Simulation summary

Within transition-state theory on r2SCAN+rVV10, methanesulfonic acid adsorbed on W(110) (clean surface) (1.13 nm² slab cell, gas phase at 10 Pa) (remark: a lower, reacted state exists) is found to have a log10 of the equilibrium fractional coverage by the intact molecule, ignoring reactions (250 °C) of -1.5. Tricarbonyl(trimethylenemethane)ruthenium adsorbed on a full inhibitor layer of acetylacetone (enol) (bound by Hacac + NH2* → C5H7O2* + NH3; 3.4 per nm²) on a-Si3N4 with 4.3 NH2/nm² and 4.3 NH/nm² (1.16 nm² slab cell, gas phase at 10 Pa) was studied in transition-state theory on r2SCAN+rVV10 (remark: not checked against measurements; one patch of a glass that a learned potential made; the slab has a lower form; with estimated vibrations), where its log10 of the equilibrium fractional coverage by the intact molecule, ignoring reactions (250 °C) equals -9.8. Within transition-state theory on r2SCAN+rVV10, trimethylaluminium adsorbed on a full inhibitor layer of bis(dimethylamino)dimethylsilane (bound by SiMe2(NMe2)2 → SiC6H17N2* + ½ H2; 1.9 per nm²), less one molecule per cell, on bare Ru(0001) (1.57 nm² cell, gas at 10 Pa) (remark: not checked against measurements; with estimated vibrations) is found to have a log10 of the equilibrium fractional coverage by the intact molecule, ignoring reactions (250 °C) of 0.0. Within transition-state theory on optB88-vdW//r2SCAN+rVV10, HfCl4 adsorbed on a full inhibitor layer of acetic acid (bound by AcOH + OH* → C2H3O2* + H2O; 5.4 per nm²) on amorphous Al2O3 film surface with an areal OH density of 7.2/nm² (1.11 nm² slab cell, gas phase at 10 Pa) (remark: not checked against measurements; one patch of a glass that a learned potential made; the reference layer relaxed to a lower form; the slab has a lower form; with estimated vibrations) is found to have a log10 of the equilibrium fractional coverage by the intact molecule, ignoring reactions (250 °C) of 0.0. Within transition-state theory on ωB97M-V//r2SCAN+rVV10, (dimethylamino)trimethylsilane adsorbed on methylated amorphous SiO2 with 2.8 Si-CH3/nm² and 1.4 OH/nm² (model of SiOCH) (1.45 nm² slab cell, gas phase at 10 Pa) (remark: not checked against measurements; one patch of a glass that a learned potential made; the slab may have a lower form) is found to have a log10 of the equilibrium fractional coverage by the intact molecule, ignoring reactions (250 °C) of -6.9. Tetrakis(ethylmethylamido)hafnium adsorbed on amorphous HfO2 with no terminating surface groups (1.19 nm² slab cell, gas phase at 10 Pa) was studied in transition-state theory on rev-vdW-DF2//r2SCAN+rVV10 (remark: this method missed its lab check on desorption; crowded by its periodic images; one patch of a glass that a learned potential made; the adsorbed molecule has a nearly broken bond), where its log10 of the equilibrium fractional coverage by the intact molecule, ignoring reactions (250 °C) equals 0.0. MoO2Cl2 adsorbed on NH-covered TiN(111) with one group on every site that the next nitrogen layer would occupy (0.93 nm² slab cell, gas phase at 10 Pa) was studied in transition-state theory on rev-vdW-DF2//r2SCAN+rVV10 (remark: not checked against measurements; crowded by its periodic images; the adsorbed molecule is an ion), where its log10 of the equilibrium fractional coverage by the intact molecule, ignoring reactions (250 °C) equals -4.1. Within transition-state theory on optB88-vdW//r2SCAN+rVV10, bis(cyclopentadienyl)dihydridomolybdenum adsorbed on a full inhibitor layer of acetylacetone (enol) (bound by Hacac → C5H7O2* + ½ H2; 3.3 per nm²), less one molecule per cell, on Mo(110) (clean surface) (1.54 nm² slab cell, gas phase at 10 Pa) (remark: not checked against measurements; with estimated vibrations) is found to have a log10 of the equilibrium fractional coverage by the intact molecule, ignoring reactions (250 °C) of -5.0. Within transition-state theory on rev-vdW-DF2//r2SCAN+rVV10, MoO2Cl2 adsorbed on a full inhibitor layer of pyridine (bound by pyridine → C5H4N* + ½ H2; 4.7 per nm²) on Cu(111) (clean surface) (1.48 nm² slab cell, gas phase at 10 Pa) (remark: not checked against measurements; the adsorbed precursor is ionized, so this holds only at about one per cell; with estimated vibrations) is found to have a log10 of the equilibrium fractional coverage by the intact molecule, ignoring reactions (400 °C) of -5.6. Tricarbonyl(trimethylenemethane)ruthenium adsorbed on a full inhibitor layer of (dimethylamino)trimethylsilane (bound by SiMe3(NMe2) + H* → SiC3H9* + C2H7N; 3.9 per nm²), less one molecule per cell, on amorphous Ta2O5 film surface with an areal OH density of 4.7/nm² (1.27 nm² slab cell, gas phase at 10 Pa) was studied in transition-state theory on optB88-vdW//r2SCAN+rVV10 (remark: not checked against measurements; one patch of a glass that a learned potential made; the slab has a lower form; with estimated vibrations), where its log10 of the equilibrium fractional coverage by the intact molecule, ignoring reactions (250 °C) equals -8.1.